Calculated properties

When a Zn atom (with a share of the trapped electrons; neighbours O at 1.91 and 1.93 Å; nearest metal In at 2.61 Å; 1.48 Å from the defect) at an O vacancy holding one H (charge -1; as H on metal; the missing O was bonded to 2 In and 1 Ga; nearest metals Zn at 1.5 Å, In at 1.9 Å, Zn at 2.1 Å, Zn at 2.6 Å and Ga at 3.0 Å) in InGaZnO₄ (amorphous, quench rate = 270 K/ps) is calculated with DFT-r2SCAN (remark: not checked against measurements; a learned potential made the glass; metals trap two of the electrons, and in HSE06 such forms are almost never as stable as charge +1; includes a lasting rearrangement of the glass; without the cell's charged background, about 0.2 eV higher per unit of positive charge; with the core hole its sign may differ), the initial-state Zn 1s binding energy relative to the average for zinc in the defect-free film is 1.13 eV and the Zn 1s binding energy shift without final-state effects, relative to the same atom in the absence of the defect is 1.07 eV.